{"formula": "amorphous InGaZnO4", "case": "In atom (with a share of the trapped electrons; neighbours O at 2.14, 2.18, 2.30 and 2.32 Å; nearest metal Ga at 2.61 Å; 1.52 Å from the defect) at an O vacancy holding one H (charge -1; as H on metal; the missing O was bonded to 1 In, 1 Ga and 1 Zn; nearest metals In at 1.5 Å, Ga at 1.6 Å, Ga at 2.6 Å, Ga at 3.5 Å and Ga at 3.6 Å)", "xc": "HSE06 on r²SCAN geometries", "remark": "such values missed their lab check, which had only other elements; a learned potential made the glass; the structure isn't a minimum in HSE06; metals trap two of the electrons, and in HSE06 such forms are almost never as stable as charge +1", "quadrupole coupling C_Q of ¹¹⁵In [MHz]": -292, "field-gradient asymmetry η": 0.53}